Simulation summary

According to r²SCAN, Pt₅InP(101) surface (P4/mmm, tetragonal) (outermost layer Pt, subsurface Pt and InP) has a work function of 4.87 eV. According to r²SCAN, Ca₂RuO₄(010) surface (P2₁/c, monoclinic) (outermost layer O, subsurface O and Ca₂Ru) has a moment within spheres of topmost atoms (Ru) of 1.02 μB. At the HSE06 level, La on Ba's site in hexagonal antiperovskite Ba3SbN (P63/mmc) shows a transition level above valence band (+1/0) of 1.43 eV and a transition level below conduction band (+1/0) of 0.00 eV. At the r2SCAN with HSE06 band edges level, Si on Ga's site in CuGaTeS (Cc) shows a zero phonon line (hole capture at charge 0) of 1.44 eV, a relaxation energy (hole capture at charge 0) of 0.49 eV, a mean phonon energy (hole capture at charge 0) of 23 meV, a lower bound on the Huang Rhys factor (hole capture at charge 0) of 20.8, a classical barrier to nonradiative capture (hole capture at charge 0) of 0.46 eV and an emission peak if radiative (hole capture at charge 0) of 0.95 eV. At the r²SCAN level, the (001) surface of La2RhAl4Ge2 (I4/mmm) (ending in La over Ge) shows an outer atoms move out from slab middle (La) of -0.14 Å. At the HSE06 level, ordered CdTe₀.₈₇₅Se₀.₁₂₅(110) surface (F4̄3m, cubic) (outermost layer Cd₄Te₃Se, subsurface Cd₄Te₄, from the bulk band edges) shows an ionization energy of 5.76 eV. At the r²SCAN level, the (100) surface of CeIr2 (Fd-3m) (ending in half a plane of Ce over 2 Ir) shows a tensile surface stress averaged over directions of 1.7 N/m. At the r²SCAN level, Ir₃Ge₇(110) surface (Im3̄m, cubic) (outermost layer Ge, subsurface IrGe₂) shows a work function of 4.59 eV. According to r2SCAN+rVV10, ordered CuIn₀.₅Al₀.₅Te₂ (I4̄, tetragonal) has a volume of 28.4 Å³/atom. At the r²SCAN level, Bi₃TiO₇(001) surface (C222₁, orthorhombic) (outermost layer Bi₂O₃, subsurface 2 O and, on the other side, outermost layer 2 O, subsurface BiTi) shows a mean surface energy of 0.46 J/m² and a mean tensile surface stress averaged over directions of 0.0 N/m. At the r2SCAN+U level, a random solid solution of NiₓCa₁₋ₓNb₂O₆ (x = 0.75) (Pbcn, orthorhombic) shows a mean sizes of spin moments in atomic spheres (Ni) of 1.71 μB. At the r2SCAN with HSE06 band edges level, a nitrogen monovacancy (VN) in ordered Sc₀.₅Al₀.₅N (Pmc2₁, orthorhombic) (on the 2a site, fractional coordinates 0, 0.18, 0.56) shows a zero phonon line (hole capture at charge 0) of 2.80 eV, a relaxation energy (hole capture at charge 0) of 0.57 eV, a mean phonon energy (hole capture at charge 0) of 63 meV, a lower bound on the Huang Rhys factor (hole capture at charge 0) of 9.0, a classical barrier to nonradiative capture (hole capture at charge 0) of 2.18 eV and an emission peak if radiative (hole capture at charge 0) of 2.23 eV. According to HSE06, Sn vacancy in Zn2Sn2As3N (C2) has a transition level above valence band (+2/0) of 0.12 eV and a transition level below conduction band (+2/0) of 0.17 eV. At the r²SCAN level, a neutral zinc monovacancy (VZn) in ilmenite-type ZnGeO₃ (Zn-rich) shows a unrelaxed formation energy of 7.29 eV and a change of net moment of 1.9 μB. At the r2SCAN with HSE06 band edges level, a nitrogen-for-oxygen substitution (NO) in RbH₂PO₃ (P2₁/c, monoclinic) (4e (0.33, 0.13, 0.76), μi from equilibrium with the host's decomposition phases) shows a formation energy with Fermi level in mid gap of 1.77 eV. At the r2SCAN with HSE06 band edges level, a carbon-for-nitrogen substitution (CN) in beta-NaFeO2-type MgSiN₂ (Wyckoff position 4a at (0.11, 0.16, 0.42), chemical potentials most favourable to the defect) shows a formation energy with Fermi level at valence band top (charge +1) of 0.99 eV, a formation energy with Fermi level at valence band top (charge 0) of 1.86 eV and a formation energy with Fermi level at valence band top (charge -1) of 3.96 eV. According to HSE06, the arsenic–nitrogen complex (AsGa–NAs) in zinc-blende GaAs (F4̄3m, cubic) has a binding energy (positive if they attract) (Fermi level at the valence band's top) of -0.32 eV, a binding energy (positive if they attract) (Fermi level at mid-gap) of 0.84 eV, a binding energy (positive if they attract) (Fermi level at the conduction band's bottom) of 1.02 eV and a binding energy (positive if they attract) (between neutral defects) of 1.02 eV. At the HSE06 level, Si on Ga's site next to interstitial F in InGaZnO4 (P2/m) (an ordered alloy) (remark: Si_Ga–F_i can rearrange into a lower defect; F_i can rearrange into a lower defect) shows a binding energy (positive if they attract) (Si_Ga(+1) + F_i(0) → Si_Ga–F_i(+1)) of 0.02 eV. At the r2SCAN+rVV10 with HSE06 band edges level, a mercury monovacancy (VHg) in ordered Hg₀.₂₅Cd₀.₇₅Te (P4̄m2, tetragonal) (optimal growth conditions for forming the defect) shows a formation energy with Fermi level at valence band top (charge +2) of 1.41 eV, a formation energy with Fermi level at valence band top (charge 0) of 1.39 eV, a formation energy with Fermi level at valence band top (charge -1) of 1.71 eV and a formation energy with Fermi level at valence band top (charge -2) of 2.15 eV. At the r2SCAN with HSE06 band edges level, an yttrium monovacancy (VY) in CaY₂S₄ (Pnma, orthorhombic) (Wyckoff position 4c at (0.39, 0.25, 0.92)) (remark: further charges may be stable) shows a transition level above valence band (-2/-3) of 1.21 eV and a transition level below conduction band (-2/-3) of 1.26 eV. According to r2SCAN+rVV10 with HSE06 band edges, Ga on Zn's site in La3ZnGaSe7 (P63) has a unpaired electrons (charge +1) of 0.00, a unpaired electrons (charge 0) of 1 and a unpaired electrons (charge -1) of 0.00. According to r2SCAN+rVV10, a random alloy of CdSn0.35Si0.65As2 (I-42d) has an energy of formation of -0.18 eV/atom. According to r2SCAN+rVV10, the (11-1) surface of C4H6DyFO6 (C2/m) (ending in half a plane of H4O2 over H, from the bulk band edges) (remark: 4f levels left out) has an electron affinity of 1.87 eV. According to r²SCAN, the (001) surface of CuRu2O6 (P42/mnm) (ending in RuO2 over CuO2) has a tensile surface stress averaged over directions of 1.3 N/m. According to r2SCAN+U, V₃MoO₆(011̄2) surface (R3, rhombohedral) (outermost layer 2 O, subsurface VMo, from the bulk band edges) has an ionization energy of 4.26 eV. At the HSE06 level, the (110) surface plane of SbO(PO₄) (C2/c, monoclinic) (outermost layer O, subsurface P, from the bulk band edges) shows an electron affinity of 7.37 eV. According to r²SCAN, Sc₅As₄Te(011) surface (Immm, orthorhombic) (outermost layer half a layer of Te, subsurface Sc) has a work function of 3.99 eV. At the HSE06 level, an oxygen interstitial (Oᵢ) in yavapaiite-type BaHf(PO₄)₂ shows a transition level above valence band (+2/+1) of 0.08 eV, a transition level below conduction band (+2/+1) of 6.75 eV, a transition level above valence band (+1/0) of 1.78 eV, a transition level below conduction band (+1/0) of 5.05 eV, a transition level above valence band (0/-2) of 3.53 eV and a transition level below conduction band (0/-2) of 3.29 eV. At the r²SCAN level, the (100) surface of NdNi2In (Pmma) (ending in half a plane of Ni over NdNiIn) shows a surface energy of 1.38 J/m2. According to HSE06, CuAlTeS(010) surface (Cc, monoclinic) (outermost layer Al, subsurface TeS, from the bulk band edges) has an electron affinity of 3.22 eV. At the r²SCAN level, the chlorine–yttrium complex (ClO–YZr) in m-ZrO₂ (remark: the host may rearrange around Cl_O–Y_Zr(+2)) shows a metastable transition level above valence band (+3/+2) of -0.37 eV and a metastable transition level above valence band (+2/+1) of 0.04 eV. According to r2SCAN+rVV10 with HSE06 band edges, a nickel-for-mercury substitution (NiHg) in cinnabar (HgS) (optimal growth conditions for forming the defect) has a formation energy with Fermi level at valence band top (charge +4) of 0.67 eV, a formation energy with Fermi level at valence band top (charge +3) of 0.34 eV, a formation energy with Fermi level at valence band top (charge +1) of 0.55 eV, a formation energy with Fermi level at valence band top (charge 0) of 0.92 eV, a formation energy with Fermi level at valence band top (charge -1) of 2.61 eV and a formation energy with Fermi level at valence band top (charge -2) of 5.14 eV.